| formula | space group | functional | result |
|---|---|---|---|
| CuPS | Pbcn, orthorhombic | the study of doping limits (r2SCAN, against HSE06's band edges) | E_F − E_V at the p-type doping limit -1.10 eV; depth of the n-type pinning level below the bottom of the conduction band 0.73 eV |
| Y2O2Te (yttrium oxytelluride) | I4/mmm, tetragonal | the study of doping limits (r2SCAN+rVV10, against HSE06's band edges) | E_F − E_V at the p-type doping limit -0.24 eV; depth of the n-type pinning level below the bottom of the conduction band -1.71 eV |
| Ca8O7(O2) | Immm, orthorhombic | the study of doping limits (r2SCAN+rVV10, against HSE06's band edges) | E_F − E_V at the p-type doping limit -0.29 eV; depth of the n-type pinning level below the bottom of the conduction band 3.26 eV |
| Bi2Se2S | R-3m | the study of doping limits (r2SCAN+rVV10, against HSE06's band edges) | E_F − E_V at the p-type doping limit -0.10 eV; depth of the n-type pinning level below the bottom of the conduction band -0.37 eV |
| InTe (indium(II) telluride) | R3m, rhombohedral | the study of doping limits (r2SCAN+rVV10, against HSE06's band edges) | E_F − E_V at the p-type doping limit -0.97 eV |
| Mg2W3O8 | P63mc | the study of doping limits (r2SCAN, against HSE06's band edges) | E_F − E_V at the p-type doping limit 0.18 eV; depth of the n-type pinning level below the bottom of the conduction band 0.12 eV |
| LaSb3S6 | P2_1/c, monoclinic | the study of doping limits (r2SCAN, against HSE06's band edges) | E_F − E_V at the p-type doping limit 0.62 eV; depth of the n-type pinning level below the bottom of the conduction band 0.90 eV; doping limit (lesser of n-type and p-type) 0.62 eV |
| MgGa3SnP5 | P1, triclinic | the study of doping limits (r2SCAN, against HSE06's band edges) | E_F − E_V at the p-type doping limit 0.80 eV; depth of the n-type pinning level below the bottom of the conduction band 0.86 eV; doping limit (lesser of n-type and p-type) 0.80 eV |
| chalcopyrite-type zinc silicon diphosphide | - | the study of doping limits (r2SCAN, against HSE06's band edges) | E_F − E_V at the p-type doping limit -0.06 eV; depth of the n-type pinning level below the bottom of the conduction band -0.05 eV; max(n-type doping limit below CBM, p-type doping limit above VBM) -0.05 eV |
| In3W4Se11 | P-3, trigonal | the study of doping limits (r2SCAN+rVV10, against HSE06's band edges) | E_F − E_V at the p-type doping limit -1.40 eV |
| InAs (indium(III) arsenide) | - | the study of doping limits (r2SCAN+rVV10, against HSE06's band edges) | E_F − E_V at the p-type doping limit -0.75 eV; depth of the n-type pinning level below the bottom of the conduction band -1.23 eV |
| CsAlS2 | C2/c, monoclinic | the study of doping limits (r2SCAN, against HSE06's band edges) | E_F − E_V at the p-type doping limit -0.31 eV; depth of the n-type pinning level below the bottom of the conduction band 0.46 eV |
| CsGaS2-mC16 | - | the study of doping limits (r2SCAN+rVV10, against HSE06's band edges) | E_F − E_V at the p-type doping limit 0.02 eV |
| GaAs (gallium(III) arsenide) | P4_2/mnm, tetragonal | the study of doping limits (r2SCAN, against HSE06's band edges) | E_F − E_V at the p-type doping limit -0.72 eV; depth of the n-type pinning level below the bottom of the conduction band -0.31 eV |
| tetragonal diarsenic pentoxide | - | the study of doping limits (r2SCAN, against HSE06's band edges) | E_F − E_V at the p-type doping limit 1.42 eV; depth of the n-type pinning level below the bottom of the conduction band -1.18 eV |
| RbAlTe2 | I4/mcm, tetragonal | the study of doping limits (r2SCAN, against HSE06's band edges) | E_F − E_V at the p-type doping limit -0.32 eV; depth of the n-type pinning level below the bottom of the conduction band 0.78 eV; max(n-type doping limit below CBM, p-type doping limit above VBM) 0.78 eV |
| Zn2Ga2O5 | Cmcm, orthorhombic | the study of doping limits (r2SCAN, against HSE06's band edges) | E_F − E_V at the p-type doping limit 1.83 eV; depth of the n-type pinning level below the bottom of the conduction band -0.18 eV |
| PtSiS | Pca2_1, orthorhombic | the study of doping limits (r2SCAN+rVV10, against HSE06's band edges) | E_F − E_V at the p-type doping limit -0.36 eV; depth of the n-type pinning level below the bottom of the conduction band -0.73 eV; max(n-type doping limit below CBM, p-type doping limit above VBM) -0.36 eV |
| Nd2MgZnSb2O2 | P-4m2 | the study of doping limits (r2SCAN, against HSE06's band edges) | E_F − E_V at the p-type doping limit -0.68 eV; depth of the n-type pinning level below the bottom of the conduction band 0.74 eV |
| ScInGa2N4 | Pc, monoclinic | the study of doping limits (r2SCAN, against HSE06's band edges) | E_F − E_V at the p-type doping limit 0.65 eV; depth of the n-type pinning level below the bottom of the conduction band -0.66 eV; max(n-type doping limit below CBM, p-type doping limit above VBM) 0.65 eV |
| AlSi29C29N | P31m, trigonal | the study of doping limits (r2SCAN, against HSE06's band edges) | E_F − E_V at the p-type doping limit 0.87 eV; depth of the n-type pinning level below the bottom of the conduction band 1.17 eV; doping limit (lesser of n-type and p-type) 0.87 eV |
| La2O2(O2) | C2/m | the study of doping limits (r2SCAN, against HSE06's band edges) | E_F − E_V at the p-type doping limit 0.51 eV; depth of the n-type pinning level below the bottom of the conduction band 2.99 eV |
| BaCaTe2 | P-3m1 | the study of doping limits (r2SCAN+rVV10, against HSE06's band edges) | E_F − E_V at the p-type doping limit -0.48 eV; depth of the n-type pinning level below the bottom of the conduction band -1.36 eV |
| Al4BiSb3 | I-42m, tetragonal | the study of doping limits (r2SCAN+rVV10, against HSE06's band edges) | E_F − E_V at the p-type doping limit -0.47 eV; depth of the n-type pinning level below the bottom of the conduction band 0.00 eV |